Simulation summary

Task: estimate the PBE+D3(BJ) result for tungsten disulfide (space group P6₃/mmc).
Answer: shear modulus (Hill average) 49.59 GPa, Young's modulus (Hill average) 119.0 GPa, elastic constant C11 253.9 GPa, elastic constant C12 53.38 GPa, elastic constant C13 10.94 GPa and elastic constant C33 67.41 GPa
In the lab, WS2 (P63/mmc) shows a Young's modulus of 302.4 GPa (monolayer).

Task: estimate the MACE-MPA-0 (machine-learned potential) result for GaAlCO (space group P3m1).
Answer: shear modulus (Hill average) 59.37 GPa, Young's modulus (Hill average) 155.6 GPa, elastic constant C11 235.2 GPa, elastic constant C12 104.0 GPa, elastic constant C13 86.66 GPa and elastic constant C33 210.1 GPa

Q: What does PET-OMat-S+D3(BJ) (machine-learned potential) give for CdHgSe₂Te₂Zn₂ (space group Pmm2) (1 + 1 superlattice)?
A: The shear modulus (Hill average) is 17.17 GPa and the Young's modulus (Hill average) is 46.06 GPa.

Q: What does rigid-ion Morse (force field) give for BaO₆SrTiZr (space group Pmm2) (2 + 2 superlattice) (remark: doubtful)?
A: The shear modulus (Hill average) is 100.6 GPa, the Young's modulus (Hill average) is 252.7 GPa, the Poisson's ratio (Hill average) is 0.256, the longitudinal speed of sound in a polycrystal is 7.388 km/s, the transverse speed of sound in a polycrystal is 4.229 km/s and the elastic Debye temperature is 586.2 K.